Calculated properties

Calculations on the (010) surface of orthorhombic CdHgZnTe3 [Imm2] (d_slab = 4.6 Å) with HSE06@PBE yield a calculated bandgap energy of 2.3 eV.
With LDA, we obtain for trigonal Al3GaTe2SeS [P3m1] a calculated bandgap energy of 0.6 eV.
In experiments on bulk Au0.5Pt0.5 (alloy), the band gap is 0 eV (metallic, no gap). Calculations on the (11-20) surface of PtAu [P-6m2] (6.9 Å film) with GGA-PBEsol yield a calculated bandgap energy of 0.0 eV.
With HSE06@PBE, we obtain for the (100) surface of Cd2MgSe3 [I-4m2] (10.7 Å film) a calculated bandgap energy of 2.5 eV.
With HSE06@PBE, we obtain for the (010) surface of GaAl2P3 [Cc] (5.8 Å film) a calculated bandgap energy of 1.1 eV.
With revPBE, we obtain for the (010) surface of orthorhombic NbW3 [Cmmm] (d_slab = 9.0 Å) a calculated bandgap energy of 0.0 eV.
Calculations on orthorhombic Cs2Rb3KBr6 [Cmmm] with r²SCAN yield a calculated bandgap energy of 4.9 eV.
Calculations on monoclinic Ge4STeSe2 [Pm] with GW (G0W0 from PBE) yield a calculated bandgap energy of 1.1 eV.
Calculations on the (010) surface of orthorhombic Hf2Ti2CN [Cmmm] (d_slab = 11.4 Å) with rev-vdW-DF2 yield a calculated bandgap energy of 0.0 eV.
With GGA-PBEsol, we obtain for orthorhombic Mn2FeGe [Ama2] a calculated bandgap energy of 0.0 eV.
With GGA-PBE, we obtain for the (11-20) surface of rhombohedral CdHgTe2 [R3m] (d_slab = 9.4 Å) a calculated bandgap energy of 0.9 eV.
With HSE06@PBE, we obtain for monoclinic PbSiCl6 [C2] a calculated bandgap energy of 4.4 eV.